GGA-PBEsol predicts that B3AlP2Sb2 (P3m1, No. 156) has a formation energy from the elements of 0.14 eV/atom.
HSE06 predicts that VPd2Ni2 (C2/m) has a lowest zone-center optical phonon frequency (negative if imaginary) of 154.1 cm-1.